compound & symmetry & case & functional & result \\
\hline
orthorhombic BeHg$_{3}$Se$_{2}$Te$_{2}$ & Cmm2 & - & revPBE0 & computed lowest direct bandgap 1.554 eV \\
rhombohedral CsErS$_{2}$ & R-3m & +2.4% biaxial (0001) strain at constant perpendicular cell length & LDA+U & largest single-site spin moment (m$_{max}$) 2.908 μB \\